Simulation summary

PET-OMat-S (machine-learned potential) gives NiPd2Rh7 (space group C2, No. 5) (+0.8% biaxial strain in the (001) plane) a mean atomic volume of 14.2 Å^3/atom.
PBEsol predicts that CoLiSiZr (space group P-43m, No. 215) has a mean atomic volume of 13.2 Å^3/atom.
EAM (force field) gives CoNi6Pt2 (space group C2/m, No. 12) a mean atomic volume of 11.4 Å^3/atom.
PET-OMat-S (machine-learned potential) gives CaRhCoP2 (space group I-4m2) (at 4 GPa) a mean atomic volume of 14.6 Å^3/atom.